DFT results

According to r2SCAN, TiNb2 (I4/mmm, No. 139) has a formation enthalpy of 0.06 eV per atom.
At the HSEsol level, Rb4LiSn8TeBr19 (P2) shows a formation enthalpy of -1.09 eV per atom.
According to rev-vdW-DF2, TaNbSe6 (Pm) has a formation enthalpy of -0.66 eV per atom.
According to r2SCAN+rVV10, ZnAl2 (P4/nmm, No. 129) has a formation enthalpy of 0.02 eV per atom.